Simulation summary

| formula | symmetry | functional | result |
|---|---|---|---|
| RbLiInBr3 | P21/m | r2SCAN+rVV10 shifted to the HSE06 gap | zero-frequency electronic refractive index 1.82; ε_inf 3.31; index of refraction at 589 nm 1.88; long-wavelength refractive-index anisotropy 0.042; Δn at 589 nm 0.052; reciprocal dispersive power 18 |
| monoclinic La2Cu2O5 (lanthanum copper oxide) | C2/c | r2SCAN | 11 component of the elastic stiffness tensor in Voigt notation 207 GPa; 12 component of the elastic stiffness tensor in Voigt notation 105 GPa; 13 component of the elastic stiffness tensor in Voigt notation 88.9 GPa; 22 component of the elastic stiffness tensor in Voigt notation 265 GPa; 23 component of the elastic stiffness tensor in Voigt notation 97.1 GPa; 33 component of the elastic stiffness tensor in Voigt notation 237 GPa |
| trigonal K3LuSb2O6 | P-3m1 | r2SCAN | shortest Sb–O bond length 1.93 Å; shortest Lu–O bond length 2.21 Å; shortest K–O bond length 2.84 Å |
| CsRb3Th2Te6 | C2/m | r2SCAN+rVV10 | E above hull 43 meV per atom; E_coh 4.00 eV/atom; mass per unit volume 5.24 g/cm³; ΔH_f (incl. SOC) -1.416 eV/atom |
| tetragonal Pr4O4(AsO4)Br | P42/m | r2SCAN | avg. Bader charge (Pr) 2.21 e; avg. Bader charge (As) 2.81 e; avg. Bader charge (O) -1.36 e; avg. Bader charge (Br) -0.80 e |
| La3Au2Zn4 | C2/m | r2SCAN | shear modulus G 18.0 GPa; modulus of elasticity in tension 49.6 GPa; Poisson ratio (ν) 0.38; mass per unit volume 8.57 g/cm³; hydrostatic bulk modulus 62.3 GPa; Ranganathan–Ostoja-Starzewski anisotropy index 1.6 |
| orthorhombic Ca2Pt3Ge4 (calcium platinum germanide) | Cmce | r2SCAN | heat of formation -0.7 eV/atom |
| Sc2HfFe9 | R-3m | r2SCAN | cell volume per atom 14 Å^3/atom |
| orthorhombic La3Rh4Sb4 (lanthanum rhodium antimonide) | Immm | r2SCAN | shortest Rh–Sb bond length 2.56 Å; shortest La–Sb bond length 3.31 Å |
| tetragonal GeSi2P4 | P-42m | r2SCAN | ε′(633 nm) 15; imaginary part of the relative permittivity at 633 nm 4.0 |
| cubic Yb2FeS4 (ytterbium iron sulfide) | Fd-3m | r2SCAN | magnetic polarization J 0.44 T; spin polarization of the density of states at the Fermi level -100 % |
| tetragonal Nb2Co2AlSb (niobium cobalt aluminum antimonide) | I-42d | r2SCAN | electron effective mass 0.36 m_e |
| SrPtGe | P213 | r2SCAN | ε_2^inter(0.5 eV) 18; ε_2^inter(0.75 eV) 27; ε_2^inter(1 eV) 27; ε_2^inter(1.25 eV) 22; ε_2^inter(1.5 eV) 17; ε_2^inter(2 eV) 17 |
| monoclinic intermetallic Y3NiAl3 | C2/m | r2SCAN | 4d-projected electron count per Y site in the occupied bands 2.0; Y 4d-band center vs. E_F (occupied states) -1.69 eV; 3d-projected electron count per Ni site in the occupied bands 8.9; Ni 3d-band center vs. E_F (occupied states) -2.08 eV; 3p-projected electron count per Al site in the occupied bands 2.4; Al 3p-band center vs. E_F (occupied states) -2.16 eV |
| Ta2PdS6 | C2/m | r2SCAN+rVV10 | compression modulus 49 GPa |
| Rb3Cd2ZnF9 | P-3m1 | r2SCAN shifted to the HSE06 gap | zero-frequency electronic refractive index 1.51; ε_inf 2.27; index of refraction at 589 nm 1.51; long-wavelength refractive-index anisotropy 0.000; Δn at 589 nm 0.000; reciprocal dispersive power 81 |
| monoclinic intermetallic Ti6Nb3Pd | P21/m | r2SCAN | cell volume per atom 17 Å^3/atom |
| monoclinic Sr2Ni(SeO3)2Cl2 | P21/c | r2SCAN+U | 3d-projected electron count per Ni site in the occupied bands 8.2; nickel 3d band centre (filled states only, valence band top at zero) -2.49 eV; 4p-projected electron count per Se site in the occupied bands 2.1; selenium 4p band centre (filled states only, valence band top at zero) -4.80 eV; 3p-projected electron count per Cl site in the occupied bands 5.7; chlorine 3p band centre (filled states only, valence band top at zero) -1.42 eV |
| tetragonal intermetallic Y2InSn | P4/mmm | r2SCAN | magnetic moment 0.0 μ_B/atom |
| rhombohedral intermetallic Zr2MnAl3 | R-3m | r2SCAN | magnitude of e²qQ/h at the Mn site 6.11 MHz; highest Mn NQR frequency 1.75 MHz; electric field gradient (EFG) V_zz at aluminum nuclei -1.76 ×10²¹ V/m²; asymmetry parameter of the electric field gradient at Al 0.32; magnitude of e²qQ/h at the Al site 6.23 MHz; highest Al NQR frequency 1.83 MHz |
| tetragonal intermetallic ZrCoIn5 | P4/mmm | r2SCAN | electric field gradient (EFG) V_zz at zirconium nuclei -1.59 ×10²¹ V/m²; asymmetry parameter of the electric field gradient at Zr 0.00; magnitude of e²qQ/h at the Zr site 6.75 MHz; highest Zr NQR frequency 2.03 MHz; electric field gradient (EFG) V_zz at cobalt nuclei 0.99 ×10²¹ V/m²; asymmetry parameter of the electric field gradient at Co 0.00 |
| orthorhombic Rb2MoBr5Cl | Fmm2 | r2SCAN+U+rVV10 shifted to the HSE06 gap | zero-frequency electronic refractive index 2.06; ε_inf 4.23; index of refraction at 589 nm 2.11; long-wavelength refractive-index anisotropy 0.181; Δn at 589 nm 0.160; photon energy at which the direct absorption coefficient reaches 1 μm⁻¹ 1.48 eV |
| orthorhombic MgZr3C (magnesium zirconium carbide) | Cmcm | r2SCAN | unscreened Drude plasma energy 2.87 eV; minimum unscreened plasma energy over polarizations 1.91 eV; lowest bulk plasmon energy 16.24 eV; −ε′/ε″ (633 nm) 0.16; absorptance averaged over the solar spectrum in the opaque limit 48 %; luminous transmittance T_lum for a 10 nm thin film 37 % |
| La2PdZn7 | P-4m2 | r2SCAN | compression modulus 80 GPa |